First-principles data

otherwise H-covered Si(001)-2×1, band of the Ge-H stretch of GeH bonded to Ge and two Si (one mode per cell) at the reacting site after the step H2O(g) → OH* + H* (at the two atoms of one dimer (bare Ge and bare Ge)), 2.4 nm² cell / DFT (PBEsol) (remark: the product may have lower forms) / harmonic frequency ω: 2012 cm-1
dried amorphous SiO2, with strained, exposed Si and 1.4 free OH per nm², Si atom (in C8H11O2Si; bonded to 2 O and C, and to O of the surface) of reacted SiPh(OMe)3 (split into C8H11O2Si (on O) and CH3O (on Si)), coverage 0.69 per nm² / r2SCAN on r2SCAN+rVV10 geometries (remark: one small patch, and a learned potential made the glass; the surface is metastable, as it has a lower form; other products may be lower) / Bader charge on Si in the ground state: 3.12 e / q_Bader(Si) with the core hole (hole charge included): 3.02 e / adsorbate's uptake of Bader electrons in response to core ionisation (overstates the charge transfer): 0.19
reaction iPr-amd* → CH3CH(CH3)NC(CH2)NCH(CH3)CH3* + H* on Si-terminated CoSi2(111), iPr-amd: N,N'-diisopropylacetamidinate / r2SCAN+rVV10//rev-vdW-DF2 (remark: not checked against measurements) / surface reaction energy ΔE, each adsorbate in its own cell: 0.16 eV
low-density amorphous InGaZnO4 (4.75 g/cm³), O atom (bonded to 1 In and 2 Zn; 3.43 Å from the defect) at an O vacancy (charge 0; the missing O was bonded to 2 In and 1 Zn; nearest metals In at 2.1 Å, In at 2.2 Å, Zn at 2.5 Å, Zn at 2.8 Å and Zn at 3.6 Å) / r2SCAN meta-GGA (remark: not checked against measurements; a learned potential made the glass; with the core hole its sign may differ) / initial-state O 1s binding energy relative to the average for oxygen in the defect-free film: -0.14 eV / change in the atom's initial-state O 1s binding energy on introducing the defect: 0.30 eV
4-atom iridium cluster on the (0001) surface of ruthenium, most stable 3D or vertical isomer / r2SCAN+rVV10 / min. d(Ir–Ir), intracluster: 2.47 Å / minimum distance to surface Ru atoms: 2.48 Å / cluster net charge from Bader analysis: -0.70 e / total Hirshfeld spin moment of the cluster: 0.0 μ_B / adhesion energy relative to the free cluster frozen in its supported geometry (positive = bound): 13.52 eV
m-HfO2, B replacing Hf, charge +1, spin 1, about C1 symmetry, nucleus: B with 3 O at 1.36 to 1.40 Å and 1 Hf at 2.55 Å, part of the defect, 3.08 Å from the atom with the most spin / HSE06 hybrid DFT (remark: a lower, rearranged state exists) / CQ(¹¹B): 3.45 MHz / electric field gradient asymmetry parameter: 0.17 / atomic spin population (Voronoi partitioning): -0.001 electrons / PAW-sphere p spin population of the atom: -0.001 electrons
bare Si0.5Ge0.5(100), with buckled dimers (p(2×2)), O atom (in ClMoO2; bonded to Mo) of reacted MoO2Cl2 (split into ClMoO2 (on Ge and Si) and Cl (on Si)), coverage 0.82 per nm² / r2SCAN on r2SCAN+rVV10 geometries (remark: one random arrangement of the alloy; other products may be lower) / Bader charge on O in the ground state: -0.77 e
amorphous Al2O3 with 7.2 OH per nm², phenol adsorbed, 1.11 nm² cell, gas at 10 Pa / transition-state theory on HSE06-D3(BJ)//r2SCAN+rVV10 (remark: not checked against measurements; includes a surface proton's move; one patch of a glass that a learned potential made; the slab has a lower form) / log10 θeq of the intact molecule at 250 °C, neglecting reactions: -0.9
half-monolayer (2×1) phase of O in triply coordinated sites on Mo(110), S atom (in SH; bonded to H, and to 3 Mo of the surface) of reacted H2S (split into SH (on Mo) and H (on Mo)), surface concentration Γ = 0.89 nm⁻² / r2SCAN ΔSCF on r2SCAN+rVV10 geometries (remark: not checked against measurements; other products may be lower) / ΔBE(S 2p3/2) vs. S bonded to 2 H in gas-phase H2S, after adding the work function Φ of the adsorbate-free surface: -3.01 eV / initial-state component of the S 2p3/2 XPS chemical shift with respect to S coordinated by 2 H in gaseous H2S, after addition of the adsorbate-free substrate's work function: 1.02 eV / core-hole relaxation component of the sulfur 2p3/2 binding energy shift relative to S bonded to 2 H in an isolated H2S molecule, vacuum-aligned by adding the work function of the adsorbate-free slab: -4.03 eV
isolated neutral Sc–Kr atom pair, lowest of the calculated electronic states / scalar-relativistic r2SCAN / HOMO level at 0.6 Å separation: -2.83 eV / HOMO level at 0.7 Å separation: -2.78 eV / HOMO level at 0.8 Å separation: -2.42 eV / HOMO level at 0.9 Å separation: -3.09 eV / HOMO level at 1 Å separation: -3.90 eV / HOMO level at 1.1 Å separation: -3.27 eV
amorphous InGaZnO_x (In/Ga/Zn molar ratio 4/2/3), In atom (with a share of the trapped electrons; neighbours O at 2.11, 2.15, 2.27 and 2.45 Å; nearest metal Ga at 2.71 Å; 1.77 Å from the defect) at an O vacancy holding one H (charge -1; as H on metal; the missing O was bonded to 1 In, 1 Ga and 1 Zn; nearest metals Ga at 1.4 Å, In at 1.8 Å, Zn at 2.2 Å, In at 3.2 Å and Zn at 3.3 Å) / r2SCAN meta-GGA (remark: such values missed their lab check, which had only other elements; a learned potential made the glass; it may ionize in a larger cell; metals trap two of the electrons, and in HSE06 such forms are almost never as stable as charge +1) / ¹¹⁵In quadrupolar coupling constant C_Q: -389 MHz / quadrupolar asymmetry parameter ηQ: 0.20